Au2 Hf1 Zn1 (#123) by r2SCAN -> N(E_F) 0.43 per eV per atom
Ag1 Au6 Cu1 (#123) by r2SCAN -> N(E_F) 0.28 per eV per atom
Fe1 Ge1 Ni1 (#11) by r2SCAN -> N(E_F) 0.41 per eV per atom
Zr4Ni2S (C2/m) by r2SCAN -> N(E_F) 0.61 per eV per atom
Bi2 Ga2 Zr5 (#64) by r2SCAN -> N(E_F) 0.70 per eV per atom
Ga2 Hf2 Pt1 (#127) by r2SCAN -> N(E_F) 0.31 per eV per atom
As1 Si1 Ta1 (#129) by r2SCAN -> N(E_F) 0.24 per eV per atom
Ag1 Au5 Bi1 (#123) by r2SCAN -> N(E_F) 0.39 per eV per atom
Cr2 Ir1 Rh5 (#38) by r2SCAN -> N(E_F) 0.97 per eV per atom
Rh1 Ti1 Zn2 (#59) by r2SCAN -> N(E_F) 0.45 per eV per atom
Au1 C1 Ir1 La2 (#123) by r2SCAN -> N(E_F) 0.41 per eV per atom
Hg2 Tc1 Zr3 (#123) by r2SCAN -> N(E_F) 0.68 per eV per atom
Cr1 S4 Se2 Ta2 (#160) by r²SCAN+rVV10 -> N(E_F) 0.39 per eV per atom
Ir3 La2 Ni1 Sb4 (#115) by r2SCAN -> N(E_F) 0.64 per eV per atom
Ag4 Ga3 Mg4 (#12) by r2SCAN -> N(E_F) 0.25 per eV per atom
Ba1 Sr4 (#166) by r2SCAN -> N(E_F) 1.04 per eV per atom
Ba6 P1 S4 (#63) by r²SCAN+rVV10 -> N(E_F) 0.20 per eV per atom
Al1 Pd1 Zr1 (#189) by r2SCAN -> N(E_F) 0.30 per eV per atom
Mn3 W1 Zr2 (#166) by r2SCAN -> N(E_F) 0.61 per eV per atom
Al1 Co1 Cu1 Hf1 (#164) by r2SCAN -> N(E_F) 0.48 per eV per atom
Co1 Fe1 Y2 (#38) by r2SCAN -> N(E_F) 0.79 per eV per atom
Ag4 Pd3 (#12) by r2SCAN -> N(E_F) 0.44 per eV per atom
Pd4Cu5Al (P-1) by r2SCAN -> N(E_F) 0.26 per eV per atom
O6 Pt2 Rb3 (#148) by r2SCAN -> N(E_F) 0.20 per eV per atom
In1 Mg11 Y1 (#12) by r2SCAN -> N(E_F) 0.34 per eV per atom
Ir5 Nb2 Ti1 (#55) by r2SCAN -> N(E_F) 0.54 per eV per atom
CaMg2Au4Ga (R-3m) by r2SCAN -> N(E_F) 0.33 per eV per atom
Sn4 Ti6 Y1 (#166) by r2SCAN -> N(E_F) 0.63 per eV per atom
As2 C2 Nb1 Ti3 (#156) by r2SCAN -> N(E_F) 0.55 per eV per atom
Ga2 La1 Pd5 Y1 (#123) by r2SCAN -> N(E_F) 0.53 per eV per atom
Ge1 Sc6 Zn5 (#65) by r2SCAN -> N(E_F) 0.77 per eV per atom
Mo1 Ta1 W1 (#42) by r2SCAN -> N(E_F) 0.45 per eV per atom